Calculated properties

rVV10 predicts that RuMoS₄Cl (P4/nmm) has a heat of formation of -0.35 eV per atom.

r²SCAN gives LaY₂RhPd₂Al₃ (Amm2) a heat of formation of -0.90 eV per atom.